## Al1 As3 Ba3 (Cmce)
r²SCAN+rVV10 results
m_h* (∥ b): 0.63 m₀
effective mass of holes in the c direction: 1.0 m₀
m_h* (∥ a): 3.2 m₀

## NiP2O7 (P-1)
r²SCAN+U results
⟨V_Bader⟩(Ni): 6.5 Å³
⟨V_Bader⟩(P): 2.8 Å³
⟨V_Bader⟩(O): 13.9 Å³

## Br5 Pu2 Rb1 (I4/mcm)
r²SCAN+rVV10 results
saturation magnetisation μ_0M_s: 0.58 T
P(E_F): 100 %

## Pr1 Sc1 Si1 (I4/mmm)
DFT-r2SCAN results
magnetic moment at the praseodymium sites with 4f moments omitted: 0.25 Bohr magnetons
magnetic moment at the scandium sites with 4f moments omitted: 0.23 Bohr magnetons
magnetic moment at the silicon sites with 4f moments omitted: -0.05 Bohr magnetons

## Ba1 K6 O4 (P63mc)
DFT-r2SCAN results
m* of holes parallel to the (001) plane: 8.5 m₀

## Bi1 In5 (Cmmm)
DFT-r2SCAN results
⟨V_Bader⟩(In): 26.8 Å³
⟨V_Bader⟩(Bi): 32.6 Å³

## Bi1 O3 Sr1 (R3)
DFT-HSE06 results
calculated band gap: 2.93 eV

## Ag1 F6 Lu1 Rb2 (I4/m)
DFT-r2SCAN results
electric field gradient (EFG) V_zz at rubidium nuclei: -3.65 ×10²¹ V/m²
Rb quadrupolar asymmetry parameter η_Q: 0.00
Rb quadrupolar coupling magnitude: 11.8 MHz
highest-frequency Rb NQR line: 5.88 MHz
electric field gradient (EFG) V_zz at silver nuclei: 1.27 ×10²¹ V/m²
Ag quadrupolar asymmetry parameter η_Q: 0.00

## MgAs2Se4 (R-3m)
r²SCAN+rVV10 results
calculated minimum vertical gap between the valence and conduction bands: 0.92 eV

## Br5 Ca2 Fr3 I2 (I4/mmm)
r²SCAN+rVV10 results
n(I 5p) per atom summed over filled states: 5.7
centroid of the occupied I 5p PDOS (E_VBM = 0): -0.37 eV
n(Br 4p) per atom summed over filled states: 5.8
centroid of the occupied Br 4p PDOS (E_VBM = 0): -1.48 eV

## Fe1 V5 W2 (I4/mmm)
DFT-r2SCAN results
slope of ln(magnetic moment) vs. ln(volume): 5.14
bulk modulus: 176 GPa

## ordered TiFe2Ge0.25Si0.75 (R-3m)
DFT-r2SCAN results
C11: 465 GPa
C12: 136 GPa
C13: 138 GPa
C33: 462 GPa
C44: 168 GPa
C14: -3.2 GPa

## Al1 Sc2 (I4/mmm)
DFT-r2SCAN results
3d-projected local density of states at the Fermi level per eV per scandium atom: 1.17
3p-projected local density of states at the Fermi level per eV per aluminum atom: 0.25

## C7H8Cl2Pt (C2/c)
r²SCAN+rVV10 results
centroid of the occupied Cl 3p PDOS (E_VBM = 0): -1.61 eV

## C7H11KO9S (P-1)
r²SCAN+rVV10 results
electric field gradient (EFG) V_zz at potassium nuclei: -1.24 ×10²¹ V/m²
K quadrupolar asymmetry parameter η_Q: 0.97
K quadrupolar coupling magnitude: 1.81 MHz
highest-frequency K NQR line: 1.04 MHz
electric field gradient (EFG) V_zz at sulfur nuclei: -1.93 ×10²¹ V/m²
S quadrupolar asymmetry parameter η_Q: 0.92

## Y5PtAg4 (P4/mmm)
DFT-r2SCAN results
n(Y 4d) per atom summed over filled states: 2.1
occupied Y 4d band centre relative to E_F: -2.10 eV
n(Pt 5d) per atom summed over filled states: 9.0
occupied Pt 5d band centre relative to E_F: -3.43 eV
n(Ag 4d) per atom summed over filled states: 9.7
occupied Ag 4d band centre relative to E_F: -5.23 eV

## Ag2 Ga1 La3 (P-3m1)
DFT-r2SCAN results
5d-projected local density of states at the Fermi level per eV per lanthanum atom: 1.22
4f-projected local density of states at the Fermi level per eV per lanthanum atom: 0.11
4d-projected local density of states at the Fermi level per eV per silver atom: 0.086
4s-projected local density of states at the Fermi level per eV per gallium atom: 0.042
4p-projected local density of states at the Fermi level per eV per gallium atom: 0.46

## SrCaPt (Pnma)
DFT-r2SCAN results
imaginary dielectric function ε_2 (interband only) at 0.5 eV: 32
imaginary dielectric function ε_2 (interband only) at 0.75 eV: 35
imaginary dielectric function ε_2 (interband only) at 1 eV: 30
imaginary dielectric function ε_2 (interband only) at 1.25 eV: 32
imaginary dielectric function ε_2 (interband only) at 1.5 eV: 27
imaginary dielectric function ε_2 (interband only) at 2 eV: 11

## Ca2 Mg1 Si2 (P4/mbm)
DFT-r2SCAN results
nearest-neighbour spacing d(Si–Si): 2.38 angstrom
Mg–Si nearest-neighbor distance: 2.90 angstrom
Ca–Si nearest-neighbor distance: 3.10 angstrom

## TiWMn2 (P4/mmm)
DFT-r2SCAN results
Ti–Mn nearest-neighbor distance: 2.57 angstrom
W–Mn nearest-neighbor distance: 2.57 angstrom

## B1 O8 Pb4 V1 (P21/c)
r²SCAN shifted to the HSE06 gap results
refractive index along c* at a wavelength of 589 nm: 2.24
refractive index at 589 nm for light polarized along b: 2.28
index of refraction along a at a wavelength of 589 nm: 2.29

## In1 Ni1 Rh1 Ti1 (F-43m)
DFT-r2SCAN results
3d-projected local density of states at the Fermi level per eV per titanium atom: 0.40
3d-projected local density of states at the Fermi level per eV per nickel atom: 0.37
4d-projected local density of states at the Fermi level per eV per rhodium atom: 0.36
5s-projected local density of states at the Fermi level per eV per indium atom: 0.009
5p-projected local density of states at the Fermi level per eV per indium atom: 0.14

## Al5 Co6 Ge1 (Cmmm)
DFT-r2SCAN results
remark: metallic, and in good metals electrons carry most of the heat
bulk-to-shear modulus ratio: 1.53
longitudinal wave velocity: 7.17 km s⁻¹
shear wave velocity: 4.24 km s⁻¹
mean acoustic wave velocity: 4.69 km s⁻¹
Debye characteristic temperature: 620 K
minimum phonon thermal conductivity: 1.7 W/(m K)

## Ce1 Mg1 S5 Sr2 (Cmc21)
r²SCAN shifted to the HSE06 gap results
index of refraction along a at a wavelength of 589 nm: 2.67
refractive index at 589 nm for light polarized along b: 2.68
refractive index for 589 nm light polarised parallel to the c-axis: 2.49

## In2 La1 Pd4 Sr1 (P-6m2)
DFT-r2SCAN results
hyperbolic bandwidth: 0.00 eV
average interband dielectric loss factor ε″ over the 800–2500 nm band: 24

## Ga1 Rh2 Se4 (Fd-3m)
DFT-r2SCAN results
⟨V_Bader⟩(Ga): 19.1 Å³
⟨V_Bader⟩(Rh): 15.8 Å³
⟨V_Bader⟩(Se): 24.5 Å³

## In1 Sb2 Zn2 (I4/mmm), 121Sb Mössbauer effect
r²SCAN+rVV10 results
isomer shift (IS) at the Sb site relative to InSb: -1.35 mm/s
quadrupole coupling eQV_zz at the Sb site: 1.64 mm/s
electric field gradient (EFG) V_zz at antimony nuclei: -3.74 ×10²¹ V/m²
Sb quadrupolar asymmetry parameter η_Q: 0.00

## Ge1 Ho1 Li1 (P-62m)
DFT-r2SCAN results
5d-projected local density of states at the Fermi level per eV per holmium atom: 0.061
4s-projected local density of states at the Fermi level per eV per germanium atom: 0.001
4p-projected local density of states at the Fermi level per eV per germanium atom: 0.056

## Ba2 Np1 Rb3 S6 (C2/m)
r²SCAN+rVV10 results
convex hull distance ΔE_hull: 17 meV/atom
crystal binding energy relative to isolated atoms: 4.37 eV atom⁻¹
crystal density: 4.21 g/cm³
formation energy with SOC: -1.856 eV atom⁻¹

## Ca6BiSb3 (Cmc21)
r²SCAN+rVV10 results
pressure derivative of the band gap: 2.7 meV/GPa
calculated volume deformation potential of the band gap a_V: -0.08 eV
calculated a_V (lowest direct gap): 0.31 eV
bulk modulus: 30.3 GPa

## Ca3 O6 Pu1 (R-3)
r²SCAN+U results
saturation magnetisation μ_0M_s: 0.16 T

## Cd1 F6 Mg1 Mn1 (P-31c)
DFT-HSE06 results
calculated minimum vertical gap between the valence and conduction bands: 4.38 eV